crystal, space group, system, functional, remark, result
orthorhombic HfSi, No. 62, "(110) slab, outer planes as cut: Hf/Hf/Si/Si at depths of 0.0/0.5/0.9/1.2 Å, axes: 6.9 × 3.8 × 5.2 Å", RPBE//rev-vdW-DF2, not checked against measurements, work function 3.11 eV
Mn-segregated Cu(111)/W(110) coincidence interface, -, "substituting on the most open Cu site, one solute atom per 1.11 nm², matched at 10:8 surface cells, rotated by 5.3°, W strained by -0.3% and -2.3%", DFT-r2SCAN, "not checked against measurements; an idealized interface, with no sites tried inside the W", segregation energy from a substitutional site in bulk Cu (negative if bound) -0.14 eV